crystal  symmetry  system  theory  remark  result
SnZrSe$_4$  No. 82  same cell size and shape as SnGeSe$_4$  HSE06 hybrid DFT  -  calculated VBM–CBM gap 1.76 eV
InGa$_2$Al$_3$P$_6$  No. 25  -  GGA-PBEsol  -  hole conductivity effective mass (directional harmonic mean) 0.370 mₑ; G$_H$ 45.09 GPa; isotropic Young's modulus in the Voigt–Reuss–Hill (VRH) scheme 114.4 GPa; Voigt-Reuss-Hill Poisson ratio ν$_{VRH}$ 0.269; Vickers hardness H$_V$ from an empirical formula 6.808 GPa
GeV$_2$C$_2$Sn  No. 156  same cell size and shape as GeSi$_2$C$_2$Sn  DFT-LDA  -  density of states within about 0.2 eV of the Fermi energy 0.761 states/eV per atom
pyrochlore indium germanate  -  -  r2SCAN meta-GGA  -  average high-frequency dielectric constant 4.295; mean long-wavelength refractive index 2.072; birefringence Δn (n$_e$ − n$_o$) 0.000
omega-niobium  -  +1.5% uniaxial strain parallel to [1$\bar{1}$00]  GFN1-xTB (tight binding)  -  softest optical mode frequency at q = 0 (negative if unstable) -118.9 cm^-1
ScPd$_2$Mg$_2$  No. 164  -  DFT-LDA  -  density of states within about 0.2 eV of the Fermi energy 0.557 states/eV per atom
Nb$_5$Ru  No. 123  +1.6% uniaxial strain parallel to [100]  r2SCAN meta-GGA  -  calculated VBM–CBM gap 0.00 eV
MgLaPd$_2$Ga  No. 119  -  TM  -  density of states within about 0.2 eV of the Fermi energy 0.577 states/eV per atom
KGaH$_2$  No. 63  -  DFT-LDA  doubtful: it includes the strain energy of another functional's geometry  enthalpy of formation -0.29 eV/atom
Ag2CdGeS2Se2  C2  -  r2SCAN meta-GGA  -  conduction-band effective mass 0.11 mₑ
CsBeP  No. 194  -  sX-LDA  -  calculated VBM–CBM gap 0.64 eV
In$_6$AlAs$_6$Sb  No. 160  same cell size and shape as In$_6$AlP$_6$Sb  GGA-PBEsol  -  softest optical mode frequency at q = 0 (negative if unstable) 15.79 cm^-1
B$_5$N$_2$As$_3$  No. 44  -  HSE06 hybrid DFT  -  average volume per atom 10.1 Å^3/atom
CsAgSn$_2$O$_3$  No. 5  -  TM  doubtful: it includes the strain energy of another functional's geometry  enthalpy of formation -1.06 eV/atom
Ga$_3$AlNSbAs$_2$  No. 6  -  HSE06 hybrid DFT  -  average volume per atom 20.6 Å^3/atom
CdHgZn$_2$TeSe$_3$  No. 8  -  GGA-PBEsol  -  G$_H$ 19.18 GPa; isotropic Young's modulus in the Voigt–Reuss–Hill (VRH) scheme 51.43 GPa; frequency of the highest optical mode at Γ in the computed cell 211.5 cm^-1; E$_{mix}$ (ref. CdHgZn$_2$Te$_4$ and CdHgZn$_2$Se$_4$, both Cm) 2.124 meV per atom; Voigt-Reuss-Hill Poisson ratio ν$_{VRH}$ 0.341; speed of sound (longitudinal, polycrystalline) 3.552 km/s
HgCN$_2$ (mercury(II) cyanamide)  No. 166  -  DFT-LDA  -  softest optical mode frequency at q = 0 (negative if unstable) 143.1 cm^-1
RbCuO$_2$  No. 63  -  PBEsol+DMFT  -  largest screened d-shell local moment in the paramagnetic phase 0.000 Bohr magnetons; largest unscreened (instantaneous) d-shell local moment 0.827 Bohr magnetons
ordered BaS$_{0.5}$Se$_{0.5}$  No. 166  -  PET-OMAD-S (machine-learned potential)  -  G$_H$ 22.03 GPa; isotropic Young's modulus in the Voigt–Reuss–Hill (VRH) scheme 55.99 GPa; elastic constant C$_{11}$ 68.54 GPa; elastic constant C$_{12}$ 22.89 GPa; elastic constant C$_{13}$ 31.00 GPa; elastic constant C$_{33}$ 59.96 GPa
FePt2Ni  P4/mmm  -1.5% uniaxial strain along [001]  r2SCAN meta-GGA  without LO-TO splitting  highest Γ-point phonon frequency 235 cm^-1
ScGeIO6  P312  on the lattice of ScPbIO6  WC  -  softest optical mode frequency at q = 0 (negative if unstable) -114.2 cm^-1
Zr$_2$CTe  No. 194  same cell size and shape as Zr$_2$BTe  HSE06 hybrid DFT  -  calculated VBM–CBM gap 0.00 eV
Ba$_3$Sr$_4$O$_7$  No. 71  -2.4% uniaxial strain parallel to [001]  PBEsol0+SOC  -  calculated E$_g$ (direct) 4.408 eV
Ba2BiTaO6  R-3  -  GGA-PBEsol  -  average volume per atom 15.5 Å^3/atom
TiTaRe2Mo4  R-3m  -  r2SCAN meta-GGA  -  crystal density 13.13 g/cm3; average nearest-neighbor distance ⟨d$_{NN}$⟩ 2.704 Å; a 4.450 Å; lattice parameter c 21.79 Å; mean bond length between the Re site and its 8 nearest neighbours 2.725 Å
Ga$_3$Al$_2$P$_4$Sb  No. 160  -  MACE-MPA-0 (machine-learned potential)  -  G$_H$ 35.90 GPa; isotropic Young's modulus in the Voigt–Reuss–Hill (VRH) scheme 93.10 GPa; elastic constant C$_{11}$ 126.2 GPa; elastic constant C$_{12}$ 49.48 GPa; elastic constant C$_{13}$ 47.48 GPa; elastic constant C$_{33}$ 146.5 GPa
TiMoS$_3$Se  No. 8  -  rVV10  -  average volume per atom 19.6 Å^3/atom
CsK$_2$RbAu$_2$P$_2$  No. 6  under biaxial strain of -2% in the (001) plane  r²SCAN+D3(BJ)  -  total energy per atom referenced to zero strain 1.970 meV per atom; avg. in-plane stress (+ = tension) -0.544 GPa
LaScO$_3$ (lanthanum scandate)  No. 11  -  GGA-PBEsol  -  G$_H$ 47.14 GPa; isotropic Young's modulus in the Voigt–Reuss–Hill (VRH) scheme 122.6 GPa; Voigt-Reuss-Hill Poisson ratio ν$_{VRH}$ 0.301; speed of sound (longitudinal, polycrystalline) 5.785 km/s; transverse elastic wave velocity in the polycrystal 3.088 km/s
In$_2$GaNAs$_2$  No. 156  -  GGA-PBEsol  -  density of states within about 0.2 eV of the Fermi energy 0.110 states/eV per atom; G$_H$ 30.10 GPa; isotropic Young's modulus in the Voigt–Reuss–Hill (VRH) scheme 79.41 GPa; elastic constant C$_{11}$ 115.2 GPa; elastic constant C$_{12}$ 49.91 GPa; elastic constant C$_{13}$ 45.32 GPa
rutile vanadium dioxide  -  -  DFT-LDA  -  total magnetic moment per atom 0.30 μB/atom
Pt$_7$Al  No. 225  -  OFR2  -  average volume per atom 14.9 Å^3/atom